Simulation summary

Task: estimate the LAK ΔSCF on r2SCAN geometries result for an Al atom (bonded to 5 O at 1.90 to 1.97 Å and 1 F at 1.91 Å; bonded to the added F; 4.0 Å into the amorphous Al2O3 from the electrode's outer plane) at F on O's site (2.1 Å into the amorphous Al2O3 from the electrode's outer plane) in a stack of TaN(001)/amorphous Al2O3/TaN(001) with an excess of 4.8 O atoms nm⁻² (remark: atoms' shifts narrowly missed their lab check; one small model of the interface; the stack has a lower, rebuilt form; the oxide's binding energies are probably too high).
Answer: Fermi-level-referenced Al 2p binding energy (calibrated with one measured line) 76.28 eV